GaAlO3 (R-3, #148), -1.6% equibiaxial strain in (0001) by GGA-PBE (remark: without LO-TO splitting) => highest zone-center phonon 707 cm⁻¹